DFT results

compound & space group & system & method & γ$_{surf}$ [J/m²] \\
\hline
Hf$_{2}$Sb & Pnnm & (100)-oriented surface & r2SCAN & 1.4 \\